DFT (PBE) run on Mg5ZnO6 (#10) finished: unit-cell parameter a = 5.219 Å, lattice parameter b = 3.016 Å, c-axis lattice parameter = 7.381 Å, β (conventional cell) = 90.02 deg
rVV10 run on MgRuSn4 (#140), silver atom occupying a magnesium lattice site, substitution level 1/4 finished: DOS near EF (about ±0.4 eV) = 0.245 states/eV per atom
PBE+D3(BJ) run on WSeS (P-6m2), P substituting for S, 1 in 8 finished: unit-cell parameter a = 3.226 Å, c-axis lattice parameter = 12.28 Å, average distance from the dopant site to its 3 nearest neighbors = 2.430 Å, per-atom volume change ΔV/V0 = -0.787 %
r2SCAN meta-GGA run on AlHfZrNbO8 (I-4) finished: enthalpy of formation = -3.5 eV/atom
r2SCAN+rVV10 run on Ru2CoNi3Al6 (#65) finished: average volume per atom = 12 A^3/atom
DFT (PBEsol) run on Mg2In3AlO8 (#166), neutral indium vacancy, 28 atoms/cell finished: cell spin magnetic moment = 3 μ_B, maximum local spin moment = 0.366 μ_B
BLYP run on Ti3CN2 (P-3m1) (remark: doubtful: it includes the strain energy of another functional's geometry) finished: enthalpy of formation = -1.7 eV/atom
PBE+D3(BJ) run on In4Te2SeS (#6), 2D form, 2 ML finished: average nearest-neighbor distance ⟨dNN⟩ = 2.669 Å, distance between the outermost atomic planes = 14.45 Å, mean interlayer distance = 8.618 Å
DFT (PBEsol) run on HfTa2C3 (#63) finished: average volume per atom = 11 A^3/atom
r2SCAN meta-GGA run on Si2GeN4 (#1), neutral silicon vacancy (site 8 of 8), 28-atom supercell, referenced to the pure elements finished: defect formation enthalpy ΔHf = 11.7 eV
HSE06@PBE run on rock-salt zinc monoxide, (001) surface plane, film thickness 8.5 Å finished: VBM depth below vacuum = 6.5 eV [experiment: ZnO (P63mc): ionisation energy = 7.82 eV (photoemission threshold)]
r2SCAN+rVV10 run on Ge2Bi2Se5 (P-3m1), sheet, 2 layers finished: average nearest-neighbor distance ⟨dNN⟩ = 2.826 Å, distance between the outermost atomic planes = 29.83 Å, mean interlayer distance = 16.34 Å
DFT-LDA run on TiCoNi2Si2 (#26) finished: bulk elastic modulus = 206 GPa
DFT (PBEsol) run on ordered Cd0.5Hg0.5Te (#115) finished: bulk elastic modulus = 42 GPa
r2SCAN meta-GGA run on Pd4Ni2Si3 (#38) finished: average volume per atom = 13 A^3/atom
HSE06@PBE run on monoclinic hafnium(IV) oxide (#14), (010) surface plane, film thickness 10.3 Å finished: calculated band-gap energy = 3.3 eV [experiment: bulk HfO2 (monoclinic, P21/c): band gap = 5.7 eV]
HSE06 hybrid DFT run on rhombohedral tetraaluminium tricarbide, (11-20) surface plane, film thickness 6.7 Å finished: VBM depth below vacuum = 5.2 eV
PET-OMat-S (machine-learned potential) run on GeBiSb3Te7 (#156), neutral tellurium vacancy (site 2 of 7), 36-atom supercell, referenced to the pure elements (remark: doubtful: it includes the strain energy of another functional's geometry) finished: defect formation enthalpy ΔHf = 1.1 eV
r2SCAN meta-GGA run on Cd3SSe2 (#71), (001) surface plane, film thickness 17.7 Å finished: average nearest-neighbor distance ⟨dNN⟩ = 2.735 Å, height difference between the highest and lowest nuclei in the film = 16.03 Å, shortest interatomic distance = 2.591 Å
DFT (PBEsol) run on WMoO6 (P4mm), H substituting for O (next to 1 Mo), 1 in 24 finished: substitution energy E_sub = 2.8 eV
SevenNet-l3i5 (machine-learned potential) run on germanium-I, (111) surface plane, H-terminated 6.7 Å slab finished: surface formation energy with respect to the bulk and H2 molecules = 0.347 J/m2
DFT (PBE) run on NbZrZn2 (Cmm2) finished: DOS near EF (about ±0.4 eV) = 0.711 states/eV per atom
DFT (PBEsol) run on ilmenite lithium metaniobate, magnesium atom occupying a lithium lattice site, substitution level 1/8 finished: unit-cell parameter a = 5.191 Å, c-axis lattice parameter = 14.12 Å, average distance from the dopant site to its 6 nearest neighbors = 2.117 Å, per-atom volume change ΔV/V0 = -0.395 %
DFT-LDA run on AlGaAs2 (Cm), (010) surface, 17.9 Å film finished: EA = 4.1 eV
DFT (PBE) run on In2Sc2Cd2O7N (#6), middle dopant pair (remark: doubtful: it includes the strain energy of another functional's geometry) finished: pair interaction energy (negative = attractive) = 0.110 eV
r2SCAN+D4 run on dibismuth tritelluride (Bi2Te3) (#166), 2D form, 1-layer slab finished: EA = 4.2 eV [experiment: Bi2Te3 (R-3m): electron affinity = 5.2 eV]
DFT (PBE) run on GaSn (#194), (10-10) surface plane, film thickness 3.8 Å finished: average nearest-neighbor distance ⟨dNN⟩ = 2.853 Å, height difference between the highest and lowest nuclei in the film = 2.094 Å, shortest interatomic distance = 2.853 Å
DFT (PBE) run on CoCu2Al3 (#123), neutral copper vacancy, 24-atom supercell, referenced to the pure elements (remark: doubtful: it includes the strain energy of another functional's geometry) finished: defect formation enthalpy ΔHf = 0.1 eV
PET-OMAD-S (machine-learned potential) run on Hf3Ti2MoN6 (#6) finished: bulk elastic modulus = 264 GPa
DFT (PBE) run on Zr2MoWO10 (Cm), N substituting for O (site 7 of 8), 5% N finished: calculated largest energy gap near the Fermi level = 0.601 eV, calculated HOMO-LUMO gap = 0.601 eV
PBE+D3(BJ) run on ordered Ta0.75Nb0.25S2 (#25), neutral tantalum vacancy (site 1 of 3), 24 atoms/cell finished: average displacement of first-nearest-neighbor atoms away from the defect site = 0.025 Å, greatest distance moved by any host atom = 0.098 Å
DFT (PBEsol) run on cobalt monophosphide (CoP) (#62), (001) surface plane, film thickness 8.2 Å finished: surface formation energy = 1.8 J/m2